Calculated properties

Compound  Space group  System  Method  Remark  Ga 2p core-electron binding energy shift ΔCEBE referenced to defect-free bulk (initial-state model, mean of 3 atoms at a distance of 2.6 Å from the defect centre) [eV]  Ga 2p core-electron binding energy shift ΔCEBE referenced to defect-free bulk (initial-state model, mean of 5 atoms at a distance of 4.6 Å from the defect centre) [eV]  Ga 2p core-electron binding energy shift ΔCEBE referenced to defect-free bulk (initial-state model, mean of 3 atoms at a distance of 4.8 Å from the defect centre) [eV]
zinc-blende GaAs  F-43m  As on Ga's site next to interstitial H, charge +1  r²SCAN  such values missed their lab check, which had only other elements; one k-point can split like atoms by about 0.3 eV  0.13  0.32  0.17